Computed values

Calculations on the (010) AlIn3P4 surface (Cm, no. 8) (10.3 Å film) with PBEsol yield an E_vac − E_VBM of 5.34 eV.
With LDA, we obtain for a (111)-oriented surface of C (carbon) (Fd-3m, no. 227) (10.3 Å film, hydrogen-capped) (remark: doubtful: it includes the strain energy of another functional's geometry) a surface energy referenced to the bulk and molecular H2 of -1.061 J m⁻².
With PBE, we obtain for CuSeO4 (copper selenate) (Cmcm, no. 63) a calculated E_g of 0.23 eV.
Calculations on neutral V_N (next to 6 Nb) in Nb2TaN3 (P-6m2, no. 187) (under +1.5% of biaxial strain in the (0001) plane, 24-atom cell) with r²SCAN yield a density of states within about 0.4 eV of the Fermi energy of 0.298 states/eV per atom.